{"compound": "LaMn₃AlN₄", "space_group": "P-1, No. 2", "method": "r²SCAN", "mean atomic volume [Å3/atom]": 12.2}
{"compound": "alpha-trimagnesium diantimonide (01-12) surface", "method": "r²SCAN", "surface energy per unit area [J m⁻²]": 0.44}
{"compound": "half-Heusler lanthanum platinum bismuthide", "method": "r²SCAN", "mean atomic volume [Å3/atom]": 27.8}
{"compound": "TaNiSn", "space_group": "F-43m", "method": "r²SCAN", "enthalpy of formation [eV per atom]": -0.09}
{"compound": "MgTi₂CN₂", "space_group": "P-3m1, No. 164", "method": "r²SCAN", "mean atomic volume [Å3/atom]": 9.9}
{"compound": "Li₂Fe₃N₃", "space_group": "Cmcm, No. 63", "method": "r²SCAN", "net spin moment [μB per atom]": 0.00}
{"compound": "HfV₂O₅", "space_group": "P2₁/c, No. 14", "method": "r2SCAN+U+rVV10", "remark": "the magnetic order is undecided", "highest magnetic moment on any atom [Bohr magnetons]": 1.45, "saturation magnetisation μ_0M_s [T]": 0.00, "energy of the lowest non-ferromagnetic order relative to the ferromagnetic state [meV per magnetic atom]": -14}
{"compound": "Sc₄B₃Bi", "space_group": "P-1, No. 2", "method": "r²SCAN", "ρ [g/cc]": 5.25, "energy relative to competing phases [meV/atom]": 51, "E_coh per atom [eV per atom]": 5.32, "electronic density of states at the Fermi level N(EF) [per eV per atom]": 0.50}
{"compound": "ScAl4Bi4", "space_group": "P2/m", "method": "r2SCAN+rVV10", "mean atomic volume [Å3/atom]": 25.6}
{"compound": "Mn3Si", "space_group": "I4/mmm", "method": "r2SCAN+rVV10", "enthalpy of formation [eV per atom]": -0.32, "lab value": "Mn3Si (Fm-3m): formation enthalpy = -136.8 kJ/mol"}
{"compound": "Ba₂Sb₂Te₅", "space_group": "P2₁/c, No. 14", "method": "r²SCAN", "mean atomic volume [Å3/atom]": 38.5}
{"compound": "HfCr9", "space_group": "P4/mmm", "system": "double counting: fixed, bands: r2scan, kelvin: 600", "method": "r2SCAN+DMFT at 600 K with a fixed double counting", "magnetic-ion contribution to the states at the poorer edge of the DMFT gap (0 if there is no gap or a wide band sets it) [%]": 0.00, "site-averaged persistent magnetic moment μ_Cr in DMFT [Bohr magnetons]": 0.14}
{"compound": "GeNbO₄", "space_group": "Cc, No. 9", "method": "r²SCAN", "calculated smallest valence-to-conduction band separation at the same k-point [eV]": 1.99}
{"compound": "FeNi₅Ge₂", "space_group": "I4₁/amd, No. 141", "method": "r²SCAN", "rigidity modulus [GPa]": 58, "E-modulus [GPa]": 159}
{"compound": "KSbTe₂", "space_group": "C2/c, No. 15", "method": "an optimally tuned hybrid with spin-orbit coupling", "calculated band gap [eV]": 1.35}
{"compound": "lithium gallium sulfide (LiGaS₂)", "space_group": "I-42d, No. 122", "method": "r2SCANh", "enthalpy of formation [eV per atom]": -1.17}
{"compound": "ZnHfN", "space_group": "P3m1, No. 156", "method": "r²SCAN", "mean atomic volume [Å3/atom]": 13.3}
{"compound": "Cu₈Fe₄Sc₄Ti₂O₂₁", "space_group": "P1, No. 1", "method": "r2SCAN+U", "remark": "the magnetic order is undecided", "net spin moment [μB per atom]": 0.21}
{"compound": "ScTaO3S", "space_group": "P21/c", "method": "r2SCAN+rVV10", "mean atomic volume [Å3/atom]": 12.1}
{"compound": "Nb₃NiSi₂", "space_group": "P2₁/m, No. 11", "method": "r²SCAN", "ρ [g/cc]": 7.26, "energy relative to competing phases [meV/atom]": 67, "E_coh per atom [eV per atom]": 6.19, "electronic density of states at the Fermi level N(EF) [per eV per atom]": 0.46}
{"compound": "Cu₂AgP₂", "space_group": "Cmcm, No. 63", "method": "r2SCAN+rVV10", "ρ [g/cc]": 5.89, "energy relative to competing phases [meV/atom]": 278, "E_coh per atom [eV per atom]": 3.54, "electronic density of states at the Fermi level N(EF) [per eV per atom]": 0.26}
{"compound": "Ca5CAs2", "space_group": "Pbam", "method": "r²SCAN", "enthalpy of formation [eV per atom]": -0.85}
{"compound": "Sn3Ge", "space_group": "Pmma", "system": "(102) surface", "method": "r²SCAN", "surface energy per unit area [J m⁻²]": 0.71}
{"compound": "HgSc₂S₄", "space_group": "Fd-3m, No. 227", "method": "r²SCAN", "mean atomic volume [Å3/atom]": 22.4}